Computed values

We ran r2SCAN on Nb₆Ba₅Cs₂O₂₁ in R3̄m and found that its modulus of rigidity is 40 GPa and its E is 104 GPa. We ran PBEsol on Hf4TaGe3 in I4/mcm and found that its modulus of rigidity is 65 GPa and its E is 171 GPa. We ran r2SCAN on Ba8Sr7Hg(O2)16 in P1 and found that its modulus of rigidity is 33 GPa and its E is 86 GPa. When CuCeSi in P6₃/mmc is calculated with r2SCAN, the modulus of rigidity is 52 GPa and the E is 129 GPa. We ran r²SCAN+rVV10 on Tc₃Mo₂WRbCsSb₃Se₃ in P2₁/m and found that its modulus of rigidity is 17 GPa and its E is 44 GPa. When Zr₅Bi₂O₁₃ in P2₁/c is calculated with r2SCAN, the modulus of rigidity is 60 GPa and the E is 153 GPa. We ran r2SCAN on PtSi₂ in P2₁/c and found that its modulus of rigidity is 79 GPa and its E is 201 GPa. When SnAu₂BaSe₄ in I222 is calculated with r2SCAN, the modulus of rigidity is 10 GPa and the E is 27 GPa. When InLaSrS₄ in Pnma is calculated with r2SCAN, the modulus of rigidity is 23 GPa and the E is 62 GPa. We ran r²SCAN+rVV10 on In₂Se₂S in R3m and found that its modulus of rigidity is 16 GPa and its E is 41 GPa. We ran r2SCAN on Nb2Mo3O14 in Pmn21 and found that its modulus of rigidity is 54 GPa and its E is 142 GPa. We ran r2SCAN on V4B11 in P6/mmm and found that its modulus of rigidity is 168 GPa and its E is 415 GPa. We ran r2SCAN on Cd₂Ca₆As₂S₅ in Cmmm and found that its modulus of rigidity is 31 GPa and its E is 77 GPa. When Nb7C3N6 in P-31m is calculated with r2SCAN, the modulus of rigidity is 146 GPa and the E is 364 GPa. When InMnPO₄ in Pna2₁ is calculated with r²SCAN+U, the modulus of rigidity is 15 GPa and the E is 39 GPa. When MgZnSe2 in Pmc21 is calculated with r2SCAN, the modulus of rigidity is 22 GPa and the E is 58 GPa. We ran r²SCAN+rVV10 on Si₆Se in Cmcm and found that its modulus of rigidity is 40 GPa and its E is 98 GPa. When Al₂Ga₃Sc in P3̄m1 is calculated with r2SCAN, the modulus of rigidity is 33 GPa and the E is 87 GPa. When ZrCrMnO₇ in P3̄ is calculated with r²SCAN+U+rVV10, the modulus of rigidity is 42 GPa and the E is 102 GPa. We ran r²SCAN+rVV10 on NbS₈P₂ in Cmce and found that its modulus of rigidity is 11 GPa and its E is 26 GPa. When SnIrMg in F4̄3m is calculated with r2SCAN, the modulus of rigidity is 37 GPa and the E is 101 GPa. When Cd₄Ti₂N in P3̄m1 is calculated with r2SCAN, the modulus of rigidity is 57 GPa and the E is 144 GPa. When Al₆Ca₂O₁₁ in P4₂/mnm is calculated with r2SCAN, the modulus of rigidity is 130 GPa and the E is 322 GPa. When Zr₆MgN₈ in Fm3̄m is calculated with PBEsol, the modulus of rigidity is 170 GPa and the E is 413 GPa. When Co2Pd3 in I4/mmm is calculated with r2SCAN, the modulus of rigidity is 59 GPa and the E is 161 GPa. When Th3W4N12 in Im-3 is calculated with r2SCAN, the modulus of rigidity is 124 GPa and the E is 322 GPa. When Ni₃Ce in P6₃/mmc is calculated with r²SCAN+rVV10, the modulus of rigidity is 40 GPa and the E is 110 GPa. When ZnLa₃Ba₂S₄ in I4/mmm is calculated with r2SCAN, the modulus of rigidity is 25 GPa and the E is 65 GPa. We ran r2SCAN on Ga₃NiYSr in I4̄m2 and found that its modulus of rigidity is 32 GPa and its E is 78 GPa. We ran r²SCAN+rVV10 on VAg₂CsSe₄ in Ama2 and found that its modulus of rigidity is 5 GPa and its E is 15 GPa. When gallium trichloride in R3̄ is calculated with r²SCAN+rVV10, the modulus of rigidity is 13 GPa and the E is 32 GPa. When MoCd₈Hg₃S₁₂ in P1 is calculated with r²SCAN+rVV10, the modulus of rigidity is 13 GPa and the E is 37 GPa.